r2SCAN+rVV10 run on NaAc2USe6 in R3 finished: electrons per atom (filled shells, Se 4p) = 4.5, band centre from the valence band top (filled shells, Se 4p) = -1.58 eV
r2SCAN+rVV10 run on KLi2YCl6 in R3 finished: electron effective mass = 11.00 m_e
DFT (r2SCAN) run on Ca4Ni3(CN)2C in C2/m finished: formation energy = -0.46 eV/atom
r2SCAN+rVV10 run on Cs4CdBi2 in R-3m finished: bulk modulus = 10 GPa
r2SCAN+rVV10 run on Y4AlTeSe2 in P2/m finished: bulk modulus = 68 GPa
DFT (r2SCAN) run on Cs4KMg3F12 in Im-3m finished: plasma frequency = 0.56 eV, rms Fermi velocity = 0.40 ×10⁵ m/s, resistivity times mean free path = 70.7 ×10⁻¹⁶ Ω m², spin polarisation of current = -100 %
r2SCAN+rVV10 run on SrPtSb in P6_3/mmc finished: mean Bader charge (Sr) = 1.45 e, mean Bader charge (Pt) = -1.21 e, mean Bader charge (Sb) = -0.24 e
hybrid DFT (HSE06) run on Rb3LiTh2S6 in C2/m finished: theoretical band gap = 3.79 eV
r2SCAN+rVV10 run on K2PbNpCl8 in P2/m finished: magnetic moment = 0.25 μB/atom
DFT (r2SCAN) run on BaNiGa3 in Cmcm finished: plasma frequency = 4.00 eV, rms Fermi velocity = 4.99 ×10⁵ m/s, resistivity times mean free path = 16.4 ×10⁻¹⁶ Ω m², lowest plasma frequency = 3.53 eV, highest plasma frequency = 4.43 eV, resistivity times mean free path along best axis = 13.3 ×10⁻¹⁶ Ω m²
DFT (r2SCAN) run on L21 Co2ZnGe finished: unscreened plasma energy of free electrons = 4.63 eV, lowest plasmon = 20.38 eV, sunlight absorbed by an opaque piece = 48 %, daylight through a 10 nm film = 27 %, mean interband ε2 from 800 to 2500 nm = 21
DFT (r2SCAN) run on Sc6Se5 in C2/m finished: formation energy = -1.61 eV/atom
DFT (r2SCAN) run on Ba3Pt7Al2 in R-3m finished: reflectance (450 nm) = 51 %, reflectance (550 nm) = 55 %, reflectance (633 nm) = 56 %, reflectance (650 nm) = 56 %
DFT (r2SCAN) run on Ba2CaRhO6 in Fm-3m finished: largest spin moment within a sphere = 1.25 μB
r2SCAN shifted to the HSE06 gap run on CsOsWO6 in Imma finished: theoretical onset above band gap = 0.40 eV, onset of direct absorption at 10 per μm = 2.30 eV, direct absorption at 589 nm = 0.28 per μm, efficiency of an ideal solar cell 0.5 μm thick by direct absorption = 15.5 %
DFT (r2SCAN) run on Sc4PdPt5 in C2/m finished: elastic constant (C11) = 166 GPa, elastic constant (C12) = 123 GPa, elastic constant (C13) = 97.5 GPa, elastic constant (C22) = 233 GPa, elastic constant (C23) = 134 GPa, elastic constant (C33) = 250 GPa